Calculated properties

MgTiO3 (I4/mcm) / r²SCAN / density 3.84 g/cm³ [lab value: MgTiO3 (R-3): density = 3.85 g/cm³]
hexagonal Ba4Al3Ge5 (P-6m2) / r²SCAN / density 4.85 g/cm³
rhombohedral lanthanum zinc titanate (R-3) / r²SCAN / density 6.59 g/cm³
rhombohedral Ba2HfP2N6 (R-3m) / r²SCAN / density 6.03 g/cm³
orthorhombic ruthenium (Fmm2) / r²SCAN / density 12.3 g/cm³ [lab value: Ru (hexagonal, P63/mmc): density = 12.1 g/cm³ (293 K)]
tetragonal ZrRh3In2 (P4/mmm) / r²SCAN (remark: elastically unstable) / density 10.3 g/cm³
tetragonal Ba2RhPt3In4 (P-4m2) / r²SCAN (remark: elastically unstable) / density 9.76 g/cm³
monoclinic germanium dioxide (Cc) / r²SCAN (remark: elastically unstable) / density 3.59 g/cm³ [lab value: GeO2 (phase not stated): density = 4.228 g/cm³ (298 K)]
orthorhombic La5Pt2Si2 (Cmce) / r²SCAN (remark: elastically unstable) / density 7.72 g/cm³
cubic LaCo13 (Fm-3c) / r²SCAN (remark: elastically unstable) / density 8.52 g/cm³
tetragonal La2Rh3PtSn4 (P-4m2) / r²SCAN (remark: elastically unstable) / density 9.45 g/cm³
hexagonal Ba(BF4)3 (P6_3/m) / r²SCAN / density 2.69 g/cm³
orthorhombic K3CrS4 (Fmm2) / r2SCAN+rVV10 (remark: elastically unstable) / density 2.30 g/cm³
tetragonal Zr3Mo (P4/mmm) / r²SCAN (remark: elastically unstable) / density 7.33 g/cm³
Ag6TeS2 (C2/c) / r²SCAN / density 7.08 g/cm³
SrAg2Zn5 (Immm) / r²SCAN / density 6.81 g/cm³
tetragonal La2Ni4Sn3Sb (P-4m2) / r²SCAN / density 8.09 g/cm³
monoclinic calcium orthovanadate (C2/m) / r²SCAN / density 3.46 g/cm³ [lab value: Ca3V2O8 (II, trigonal, R3c): density = 3.172 g/cm³]
rhombohedral PtCu6 (R-3m) / r²SCAN / density 11.3 g/cm³
tetragonal Ca3La5 (P4/mmm) / r²SCAN / density 4.19 g/cm³
monoclinic Ba(IO3)2·H2O (C2/c) / r²SCAN / density 4.66 g/cm³ [lab value: density = 4.657 g/cm³ (monoclinic, 291 K)]
Mn3As (Cmcm) / r²SCAN / density 6.51 g/cm³
orthorhombic La2RhPtSi4 (Amm2) / r²SCAN / density 7.45 g/cm³
orthorhombic SrYGa3O7 (Cmm2) / r²SCAN / density 5.01 g/cm³
tetragonal Ga2AsS4 (P4/nnc) / r²SCAN / density 3.60 g/cm³
trigonal TaNb2Te4S2 (P3m1) / r2SCAN+rVV10 / density 6.86 g/cm³
orthorhombic InNb2F11 (Ibam) / r²SCAN / density 3.34 g/cm³
monoclinic RhO(SO4) (C2/c) / r²SCAN / density 4.48 g/cm³
KMo3S3 (P63/m) / r²SCAN / density 4.68 g/cm³
tetragonal CoPd7 (I4/mmm) / r²SCAN / density 11.4 g/cm³
trigonal AgFeCr2O8 (P-3m1) / r2SCAN+U / density 4.01 g/cm³
orthorhombic RbTiF5 (Imma) / r²SCAN / density 3.11 g/cm³